Calculated properties

When O(F) (6-fold site) in tetragonal AuCs2F6Na in I4/mmm, tetragonal (1 in every 18 substituted) is calculated with WC, the net spin magnetisation per cell is 1 μB and the largest on-site spin moment is 0.702 μB.

We ran r²SCAN+rVV10 on neutral V(Zn) in orthorhombic O3Sr2Zn in Immm, orthorhombic (30-atom supercell) and found that its net spin magnetisation per cell is 2 μB and its largest on-site spin moment is 0.241 μB.

We ran r²SCAN+rVV10 on Mn substituting for Nb in cubic perovskite BaNbO3 in Pm-3m (12.5% Mn) (remark: doubtful) and found that its net spin magnetisation per cell is 3.401 μB.

When neutral V(P) (next to 3 Ca and 4 Mg) in trigonal CaMg5P4 in P-3m1, trigonal (40-atom supercell) is calculated with r2SCAN meta-GGA (remark: doubtful), the net spin magnetisation per cell is 0.923 μB.

We ran DFT-LDA on neutral Li(i) in monoclinic GeO8S2 in C2/m, monoclinic (33-atom supercell) and found that its net spin magnetisation per cell is 0.993 μB and its largest on-site spin moment is 0.347 μB.

When As(S) (3-fold site) in monoclinic CuLaS2 in P2_1/c, monoclinic (1 in every 16 substituted) is calculated with DFT (PBEsol) (remark: doubtful), the net spin magnetisation per cell is 0.192 μB and the largest on-site spin moment is 0.035 μB.

We ran HSE03 on neutral V(F) in trigonal F6Na2Ru in P-31m, trigonal (27-atom supercell) and found that its net spin magnetisation per cell is 7 μB and its largest on-site spin moment is 2.017 μB.

When Fe(Cu) in wurtzite-stannite copper zinc silicon selenide (1 in every 8 substituted) is calculated with r2SCAN meta-GGA, the net spin magnetisation per cell is 3 μB and the largest on-site spin moment is 2.773 μB.